Calculated properties

crystal & symmetry & system & method & mean distance to the closest neighbouring atom [Å] & height difference between the highest and lowest nuclei in the film [Å] & minimum distance between any two atoms [Å] \\
\hline
LiMgN & F-43m & (110) surface, 5.3 Å film & HSE06 & 2.083 & 3.907 & 2.050 \\